Calculated properties

At the HSE06 on r²SCAN geometries level, an O atom (bonded to 2 In and 1 Ga; 3.73 Å from the defect) at an O vacancy (charge 0; the missing O was bonded to 2 In and 1 Ga; nearest metals Ga at 1.6 Å, In at 1.9 Å, In at 2.6 Å, Zn at 2.7 Å and Zn at 2.9 Å) in non-crystalline In–Ga–Zn oxide with [In]:[Ga]:[Zn] = 2:1:1 (remark: such values missed their lab check; a learned potential made the glass) shows a quadrupole coupling C_Q of ¹⁷O of 6.27 MHz.
According to r²SCAN, an O atom (bonded to 4 In; to 3 In without the defect; 3.73 Å from the defect) at an O vacancy holding one H (charge +1; as H on metal; the missing O was bonded to 3 In; nearest metals In at 1.9 Å, In at 2.2 Å, In at 2.8 Å, In at 3.3 Å and In at 3.6 Å) in amorphous In-Ga-Zn oxide (In:Ga:Zn = 10:1:1) (remark: such values missed their lab check; a learned potential made the glass) has a quadrupole coupling C_Q of ¹⁷O of -2.63 MHz and a field-gradient asymmetry η of 0.50.
At the r²SCAN with semicore states level, an O atom (bonded to 3 Ga at 1.92 to 1.94 Å) in amorphous Ga<sub>2</sub>O<sub>3</sub> (pristine, quenched model 1) (remark: such values missed their lab check; a learned potential made the glass) shows a quadrupole coupling C_Q of ¹⁷O of 5.89 MHz.
According to LAK on r²SCAN geometries, an O atom (bonded to 2 Ga and 1 Zn; 3.93 Å from the defect) at interstitial H (charge -1; as H on metal; nearest metals Ga at 1.7 Å, Ga at 2.0 Å, Ga at 2.2 Å, Ga at 2.7 Å and Ga at 2.9 Å) in amorphous GaZnO_x (Ga/Zn = 5/1) (remark: such values missed their lab check; a learned potential made the glass; usually not the lowest form at this charge) has a quadrupole coupling C_Q of ¹⁷O of 4.48 MHz.
According to HSE06 on r²SCAN geometries, an O atom (bonded to 2 In and 2 Zn at 1.92 to 2.30 Å) in low-density non-crystalline InGaZnO<sub>4</sub> (mass density 5.53 g/cm³) (pristine, quenched model 8) (remark: such values missed their lab check; a learned potential made the glass) has a quadrupole coupling C_Q of ¹⁷O of 2.41 MHz.
According to r²SCAN, an O atom (bonded to 2 In, 1 Ga and 1 Zn; 3.95 Å from the defect) at interstitial H (charge -1; as a hydroxyl; nearest metals Zn at 2.5 Å, Ga at 2.5 Å, In at 2.8 Å, Zn at 2.8 Å and In at 3.0 Å) in non-crystalline In–Ga–Zn oxide with [In]:[Ga]:[Zn] = 2:2:1 (remark: such values missed their lab check; a learned potential made the glass; metals trap two of the electrons, and in HSE06 such forms are almost never as stable as charge +1) has a quadrupole coupling C_Q of ¹⁷O of -2.76 MHz and a field-gradient asymmetry η of 0.61.
At the HSE06 on r²SCAN geometries level, an O atom (bonded to 4 In at 2.11 to 2.21 Å) (the lower in coupling of 2 such) in amorphous In<sub>2</sub>O<sub>3</sub> (pristine, quenched model 2) (remark: such values missed their lab check; a learned potential made the glass; the sign means little, as η is near 1) shows a quadrupole coupling C_Q of ¹⁷O of 1.32 MHz.
At the r²SCAN level, an O atom (bonded to 2 In, 1 Ga and 1 Zn; 2.94 Å from the defect) at an O vacancy (charge 0; the missing O was bonded to 2 In, 1 Ga and 1 Zn; nearest metals Ga at 1.3 Å, In at 2.0 Å, In at 2.4 Å, Zn at 2.5 Å and In at 3.5 Å) in non-crystalline In–Ga–Zn oxide with [In]:[Ga]:[Zn] = 4:1:1 (remark: such values missed their lab check; a learned potential made the glass) shows a quadrupole coupling C_Q of ¹⁷O of 1.58 MHz and a field-gradient asymmetry η of 0.18.